Pt<sub>5</sub>Pd<sub>2</sub>Nb in No. 139
functional: r2SCAN
average Bader charge of Nb: 1.77 e
average Bader charge of Pd: 0.06 e
average Bader charge of Pt: -0.38 e

Au<sub>2</sub>CaBaP<sub>2</sub> in No. 164
functional: r2SCAN
second-order elastic constant C<sub>11</sub>: 153 GPa
second-order elastic constant C<sub>12</sub>: 55.3 GPa
second-order elastic constant C<sub>13</sub>: 37.4 GPa
second-order elastic constant C<sub>33</sub>: 94.0 GPa
second-order elastic constant C<sub>44</sub>: 33.2 GPa
second-order elastic constant C<sub>14</sub>: 8.8 GPa

Bi<sub>2</sub>Sn<sub>2</sub>Hg in No. 127
functional: r²SCAN+rVV10
DOS at the Fermi level (SOC included): 0.40 per eV per atom

K3GeO3(NH2) in P-1
functional: r2SCAN
m<sub>e</sub>*: 0.45 m_e

Ag3Zn2Ga2 in C2/m
functional: r2SCAN
volume-normalized absorption cross section of a small nanosphere in water (400–700 nm): 8.7 μm²/μm³
volume-normalized absorption cross section of a small nanosphere in water (700–1350 nm): 2.5 μm²/μm³

MoCs<sub>2</sub>O<sub>2</sub>S<sub>2</sub> in No. 15
functional: r²SCAN+rVV10
second-order elastic constant C<sub>44</sub>: 9.9 GPa
second-order elastic constant C<sub>55</sub>: 4.3 GPa
second-order elastic constant C<sub>66</sub>: 6.1 GPa
second-order elastic constant C<sub>15</sub>: 3.6 GPa
second-order elastic constant C<sub>25</sub>: 1.9 GPa
second-order elastic constant C<sub>35</sub>: 3.0 GPa

NdBaNaSi<sub>3</sub>O<sub>9</sub> in No. 19
functional: r2SCAN
effective mass of holes in the a direction: 5.9 m_e
hole effective mass along b: 8.0 m_e
hole effective mass along [001]: 23 m_e

Zn<sub>4</sub>Cu<sub>2</sub>Ti in No. 65
functional: r2SCAN
V<sub>zz</sub>(Ti): -4.58 ×10²¹ V/m²
EFG asymmetry parameter η at the Ti site: 0.70
Ti quadrupolar coupling constant C<sub>Q</sub> (absolute value): 27.3 MHz
highest nuclear quadrupole resonance frequency of titanium: 5.55 MHz
V<sub>zz</sub>(Cu): 2.35 ×10²¹ V/m²
EFG asymmetry parameter η at the Cu site: 0.53

Zr<sub>4</sub>PaS<sub>8</sub> in No. 166
functional: r2SCAN
magnetic moment per atom: 0.05 Bohr magnetons per atom

Ti2IrS6 in C2/m
functional: r²SCAN+rVV10
second-order elastic constant C<sub>46</sub>: 14.3 GPa

Ca2NiMnO6 in P312
functional: r²SCAN+U
⟨μ<sub>spin</sub>(Mn)⟩ including induced moments: 3 Bohr magnetons

InBe<sub>2</sub>CsF<sub>8</sub> in No. 12
functional: r2SCAN
Be quadrupolar coupling constant C<sub>Q</sub> (absolute value): 0.541 MHz
highest nuclear quadrupole resonance frequency of beryllium: 0.271 MHz
V<sub>zz</sub>(In): -1.59 ×10²¹ V/m²
EFG asymmetry parameter η at the In site: 0.40
In quadrupolar coupling constant C<sub>Q</sub> (absolute value): 29.7 MHz
highest nuclear quadrupole resonance frequency of indium: 4.89 MHz

Pd<sub>3</sub>YSi in No. 99
functional: r2SCAN
volume-normalized absorption cross section of a small nanosphere in water (400–700 nm): 22 μm²/μm³
volume-normalized absorption cross section of a small nanosphere in water (700–1350 nm): 4.4 μm²/μm³

AlGaTe<sub>3</sub> in No. 9
functional: r²SCAN+rVV10
conduction-band effective mass along the [101] axis: 0.17 m_e
conduction-band effective mass along the [10−1] axis: 0.31 m_e
electron effective mass along b: 0.36 m_e

Sn<sub>2</sub>Te<sub>5</sub> in No. 12
functional: r²SCAN+rVV10
effective mass of electrons in the layer plane: 0.30 m_e
electron effective mass m<sub>n</sub>* (density of states): 0.20 m_e
effective density of states in the conduction band at 300 K: 2.3e+18 per cm³
E<sub>CB2</sub> − E<sub>CB1</sub>: 0.68 eV
hole eff. mass: 0.11 m_e
m<sub>h</sub>* (∥ layers): 0.17 m_e

AlZn<sub>4</sub>Au<sub>3</sub>Ca<sub>2</sub> in No. 115
functional: r2SCAN
Al quadrupolar coupling constant C<sub>Q</sub> (absolute value): 3.99 MHz
highest nuclear quadrupole resonance frequency of aluminum: 1.20 MHz

Ca<sub>2</sub>GeSi in No. 11
functional: r2SCAN
nearest-neighbour Ge–Si distance: 2.51 Å
nearest-neighbour Ca–Si distance: 3.09 Å

Cu<sub>3</sub>Ag<sub>2</sub>Cl<sub>8</sub> in No. 2
functional: r2SCAN
ΔE to next VB (same spin): 0.13 eV

InGaZrBr6 in P-31c
functional: r2SCAN
E<sub>g</sub> (r2SCAN, no SOC): 1.77 eV

Zn<sub>5</sub>RuTi<sub>6</sub> in No. 65
functional: r2SCAN
shear elastic modulus: 65.1 GPa
Young's modulus: 169 GPa
Poisson's coefficient ν: 0.30
ρ<sub>calc</sub>: 6.57 g/cm³
bulk modulus (K): 139 GPa
universal anisotropy factor A<sub>U</sub>: 1.9

YBiTe3 in P21/m
functional: r²SCAN+rVV10
average Bader charge of Y: 1.85 e
average Bader charge of Bi: 0.82 e
average Bader charge of Te: -0.89 e

Fr3Hg2Cl7 in I4/mmm
functional: r²SCAN+rVV10 shifted to the HSE06 gap
calculated E<sub>onset</sub> − E<sub>g</sub>: 1.26 eV
photon energy hν at the 10 per micron onset of direct absorption: 4.34 eV
direct absorption coefficient at 589 nm: 0.00 per μm
ideal solar cell efficiency for a 0.5 μm thick absorber with direct absorption only: 3.3 %

ZrLaSb in No. 129
functional: r²SCAN+rVV10
formation energy from the elements: -0.98 eV atom⁻¹

BaGa12O19 in P63mc
functional: r2SCAN
electron effective mass m<sub>n</sub>* (density of states): 0.28 m_e
effective density of states in the conduction band at 300 K: 3.7e+18 per cm³
E<sub>CB2</sub> − E<sub>CB1</sub>: 0.31 eV
hole eff. mass: 4.3 m_e
valence-band density-of-states effective mass: 11 m_e
effective DOS N<sub>v</sub> (T = 300 K): 9.1e+20 per cm³